DFT results

compound  space group  system  theory  formation enthalpy [eV]
GaBAs2  P3m1, #156  neutral arsenic-site vacancy (VAs) (next to 1 B and 3 Ga), 36-atom supercell, referenced to the pure elements  r2SCAN+D4  1.59